Task: estimate the PET-OMAD-S (machine-learned potential) result for LaAu₄AgGa₂ [R3̄m, no. 166] (remark: without LO-TO splitting).
Answer: highest optical phonon frequency at Γ 153 cm-1

Task: estimate the PET-MAD-S 1.6 (machine-learned potential) result for NaSnF₂Cl [P2₁/m, no. 11] (remark: without LO-TO splitting).
Answer: highest optical phonon frequency at Γ 437 cm-1

Q: What does PBEsol give for Ti5Ru4Al [P4/mmm] (remark: without LO-TO splitting)?
A: The highest optical phonon frequency at Γ is 367 cm-1.

Task: estimate the PET-OMAD-S (machine-learned potential) result for AuSnBi [F-43m] (remark: without LO-TO splitting).
Answer: highest optical phonon frequency at Γ 89 cm-1

Q: What does PET-OMat-S (machine-learned potential) give for RuNi5 [Pmmn] (remark: without LO-TO splitting)?
A: The highest optical phonon frequency at Γ is 271 cm-1.

Q: What does PBEsol give for CsNaHgF₆ [P312, no. 149] (remark: without LO-TO splitting)?
A: The highest optical phonon frequency at Γ is 441 cm-1.

Q: What does PET-OMat-S (machine-learned potential) give for ZrTa₂SiC₄ [P3m1, no. 156] (remark: without LO-TO splitting)?
A: The highest optical phonon frequency at Γ is 711 cm-1.

Task: estimate the PBEsol result for ZrPdSi [P6̄2m, no. 189] (remark: without LO-TO splitting).
Answer: highest optical phonon frequency at Γ 363 cm-1

Task: estimate the PET-MAD-S 1.6 (machine-learned potential) result for HgAsP [P3m1] (remark: without LO-TO splitting).
Answer: highest optical phonon frequency at Γ 372 cm-1

Q: What does PET-MAD-S 1.6 (machine-learned potential) give for Ag5Cu4 [Fmmm] (remark: without LO-TO splitting)?
A: The highest optical phonon frequency at Γ is 229 cm-1.

Q: What does PET-OMat-S (machine-learned potential) give for CsRbTlBi [Imm2, no. 44] (remark: without LO-TO splitting)?
A: The highest optical phonon frequency at Γ is 90 cm-1.

Task: estimate the MACE-MPA-0 (machine-learned potential) result for Sc4PtNi3 [R-3m] (remark: without LO-TO splitting).
Answer: highest optical phonon frequency at Γ 221 cm-1

Q: What does LDA give for BiTeSe₄ [P2/m, no. 10] (remark: without LO-TO splitting)?
A: The highest optical phonon frequency at Γ is 210 cm-1.

Task: estimate the PET-OMat-S (machine-learned potential) result for ordered InP₀.₂As₀.₄Sb₀.₄ [I4̄m2, no. 119] (remark: without LO-TO splitting).
Answer: highest optical phonon frequency at Γ 269 cm-1

Q: What does PBEsol give for GaNbO₄ [I4₁md, no. 109] (remark: without LO-TO splitting)?
A: The highest optical phonon frequency at Γ is 825 cm-1.

Q: What does PBEsol give for Ag4TeO5 [I4/m] (remark: without LO-TO splitting)?
A: The highest optical phonon frequency at Γ is 672 cm-1.

Task: estimate the SevenNet-0 (machine-learned potential) result for HfSn₂GeO₈ [Immm, no. 71] (remark: without LO-TO splitting).
Answer: highest optical phonon frequency at Γ 767 cm-1

Q: What does PBEsol give for Y₄Ag₃Zn [P4/mmm, no. 123] (remark: without LO-TO splitting)?
A: The highest optical phonon frequency at Γ is 159 cm-1.

Task: estimate the PBEsol result for Ta₄C₂SbAs [P6̄m2, no. 187] (remark: without LO-TO splitting).
Answer: highest optical phonon frequency at Γ 650 cm-1

Task: estimate the PET-OMat-S (machine-learned potential) result for MgSc₂Co [P4/mmm, no. 123] (remark: without LO-TO splitting).
Answer: highest optical phonon frequency at Γ 251 cm-1

Task: estimate the PBEsol result for Nb5WMo4 [P4/mmm] (remark: without LO-TO splitting).
Answer: highest optical phonon frequency at Γ 259 cm-1

Q: What does PBEsol give for Ca₃Mg₂Ga₄ [C2/m, no. 12] (remark: without LO-TO splitting)?
A: The highest optical phonon frequency at Γ is 269 cm-1.

Task: estimate the PET-OMat-S+D3(BJ) (machine-learned potential) result for KInSbH [R3m] (remark: without LO-TO splitting).
Answer: highest optical phonon frequency at Γ 1399 cm-1

Task: estimate the MACE-MPA-0 (machine-learned potential) result for AuRhO₂ [P6₃/mmc, no. 194] (remark: without LO-TO splitting).
Answer: highest optical phonon frequency at Γ 522 cm-1